r²SCAN predicts that Y7ScZr8N16 (space group P-1) has a calculated band gap of 0.00 eV.